DFT results

- Cl impurity at the Σ7 (321)[-111] symmetric tilt grain boundary of face-centered cubic Rh, substitutional at a Rh site 3.4 Å from the GB plane, one solute per 0.81 nm²: r²SCAN (remark: this method missed its lab check) segregation energy from a substitutional site in bulk Rh (negative if bound) -0.35 eV